Computed values

When Rh5B4 (P63/mmc) is calculated with r2SCAN, the density of states within about 0.4 eV of the Fermi level is 0.315 states/eV per atom.
When ZrTaAl2 (P3m1) (on the lattice of TiTaAl2) is calculated with LDA, the density of states within about 0.4 eV of the Fermi level is 0.769 states/eV per atom.
When monoclinic WMo<sub>2</sub>VSO<sub>7</sub> (Cm) is calculated with PBE+D3(BJ) (remark: doubtful), the density of states within about 0.4 eV of the Fermi level is 0.199 states/eV per atom.
We ran PBEsol on Cr3SnO8 (C2/m) (at 3 GPa) and found that its density of states within about 0.4 eV of the Fermi level is 0.307 states/eV per atom, its spin polarisation near the Fermi level is 98.44 % and its largest spin moment on one atom is 2.032 μB.
We ran rev-vdW-DF2 on cubic TaTe<sub>2</sub> (tantalum(IV) telluride) (Pa-3) and found that its density of states within about 0.4 eV of the Fermi level is 1.174 states/eV per atom.
We ran GFN1-xTB (tight binding) on Mo3ReS6Se2 (No. 8) (-1.5% biaxial strain in the (100) plane) and found that its density of states within about 0.4 eV of the Fermi level is 0.243 states/eV per atom.
We ran GFN1-xTB (tight binding) on Ge11C (P3m1) and found that its density of states within about 0.4 eV of the Fermi level is 0.140 states/eV per atom.
We ran PBEsol on FeRu (R-3m) (remark: not the ground state) and found that its density of states within about 0.4 eV of the Fermi level is 1.332 states/eV per atom, its spin polarisation near the Fermi level is -2.90 % and its largest spin moment on one atom is 1.645 μB.
When Ge2GaSb3Te4Se4 (Cm) is calculated with PBEsol, the density of states within about 0.4 eV of the Fermi level is 0.314 states/eV per atom.
When hexagonal CaMg<sub>14</sub>Nb (P-6m2) (+0.8% equibiaxial strain in (0001)) is calculated with PBE, the density of states within about 0.4 eV of the Fermi level is 0.614 states/eV per atom.
When monoclinic W<sub>3</sub>NbS<sub>4</sub>Te<sub>4</sub> (Pm) (biaxially strained by +2.4% in the (010) plane, cell otherwise fixed) is calculated with rev-vdW-DF2, the density of states within about 0.4 eV of the Fermi level is 0.373 states/eV per atom.
When monoclinic Mg<sub>5</sub>In<sub>2</sub> (C2/m) (+3% equibiaxial strain in (100)) is calculated with PBEsol, the density of states within about 0.4 eV of the Fermi level is 0.373 states/eV per atom and the mean in-plane stress, positive in tension is 1.911 GPa.
We ran SCAN on monoclinic W<sub>2</sub>SeTe<sub>3</sub> (Pm) and found that its density of states within about 0.4 eV of the Fermi level is 0.219 states/eV per atom.
When Nb4AlC3 (P63/mmc) (at 8 GPa) is calculated with PBE, the density of states within about 0.4 eV of the Fermi level is 0.292 states/eV per atom.
We ran PBEsol on tetragonal Te<sub>3</sub>MoO<sub>12</sub> (P4/mmm) (remark: doubtful) and found that its density of states within about 0.4 eV of the Fermi level is 0.065 states/eV per atom.
When Ba3RhSbO7 (I4mm) is calculated with PBEsol (remark: doubtful), the density of states within about 0.4 eV of the Fermi level is 0.247 states/eV per atom.
When trigonal ZrMoN<sub>2</sub> (P-3m1) (ordered P-3m1 structure with 25% unlike-atom pairs) is calculated with MS2, the density of states within about 0.4 eV of the Fermi level is 0.393 states/eV per atom.
We ran PBE on monoclinic Li<sub>2</sub>Pt<sub>7</sub>Pd<sub>7</sub> (Cm) (biaxially strained by +1.6% in the (010) plane, cell otherwise fixed) and found that its density of states within about 0.4 eV of the Fermi level is 1.124 states/eV per atom, its energy relative to the unstrained cell is 8.488 meV/atom and its mean in-plane stress, positive in tension is 6.067 GPa.
When orthorhombic TaNbN<sub>2</sub> (Amm2) is calculated with LAK, the density of states within about 0.4 eV of the Fermi level is 0.144 states/eV per atom.
When monoclinic Ti<sub>3</sub>MoSi<sub>2</sub>C<sub>6</sub> (C2) (-2% equibiaxial strain in (001)) is calculated with PBEsol, the density of states within about 0.4 eV of the Fermi level is 0.426 states/eV per atom, the energy relative to the unstrained cell is 5.621 meV/atom and the mean in-plane stress, positive in tension is -3.752 GPa.
When orthorhombic Fe<sub>2</sub>GaO<sub>4</sub> (Imma) is calculated with WC (remark: doubtful), the density of states within about 0.4 eV of the Fermi level is 0.516 states/eV per atom and the spin polarisation near the Fermi level is 5.55 %.
We ran r2SCAN+rVV10 on orthorhombic Li<sub>6</sub>CoMnN<sub>4</sub> (I222) (remark: doubtful) and found that its density of states within about 0.4 eV of the Fermi level is 0.400 states/eV per atom.
We ran AM05 on monoclinic Si<sub>8</sub>C<sub>3</sub>Ge<sub>5</sub> (Cm) (+2.4% equibiaxial strain in (001)) and found that its density of states within about 0.4 eV of the Fermi level is 0.142 states/eV per atom.
When NbMo2N3 (P-6m2) is calculated with PBEsol, the density of states within about 0.4 eV of the Fermi level is 0.423 states/eV per atom and the energy relative to the P-3m1 order is 3.290 meV/atom.
We ran PBE on monoclinic Hf<sub>2</sub>Zr<sub>5</sub>N<sub>7</sub> (C2/m) (-1.2% equibiaxial strain in (010)) and found that its density of states within about 0.4 eV of the Fermi level is 0.315 states/eV per atom, its energy relative to the unstrained cell is 5.321 meV/atom and its mean in-plane stress, positive in tension is -6.174 GPa.
We ran PBEsol on monoclinic W<sub>2</sub>Mo<sub>2</sub>Ge<sub>3</sub>Si<sub>5</sub> (Pm) (+3% [010] uniaxial strain, lateral dimensions fixed) (remark: doubtful: the average over energy may be far from the value at the Fermi level itself, and can even change the other way) and found that its density of states within about 0.4 eV of the Fermi level is 0.172 states/eV per atom.
When orthorhombic Mo3ReSe8 (molybdenum rhenium selenide) (Pmm2, orthorhombic) is calculated with LDA, the density of states within about 0.4 eV of the Fermi level is 0.230 states/eV per atom.
We ran r2SCAN on orthorhombic Ni<sub>10</sub>Zn<sub>3</sub>Si<sub>3</sub> (Amm2) (+1.5% equibiaxial strain in (010)) and found that its density of states within about 0.4 eV of the Fermi level is 0.503 states/eV per atom.
We ran LDA on LiNbO3-type manganese metastannate (remark: not the ground state; doubtful) and found that its density of states within about 0.4 eV of the Fermi level is 0.121 states/eV per atom and its spin polarisation near the Fermi level is 70.72 %.
When HfNb7N8 (Cmmm) is calculated with r2SCAN, the density of states within about 0.4 eV of the Fermi level is 0.416 states/eV per atom.
When tetragonal Pt<sub>2</sub>CoCu<sub>9</sub> (P4/mmm) is calculated with optB86b-vdW, the density of states within about 0.4 eV of the Fermi level is 0.622 states/eV per atom, the spin polarisation near the Fermi level is -40.55 % and the largest spin moment on one atom is 1.392 μB.
When Mo5B6 (Cmmm) is calculated with r2SCAN, the density of states within about 0.4 eV of the Fermi level is 0.370 states/eV per atom.